{"compound": "GaY4TeSe2", "space_group": "P2/m", "system": "Sn_Ga, on 1 of 4 sublattice sites", "method": "r2SCAN+rVV10", "substitutional energy [eV]": -0.3}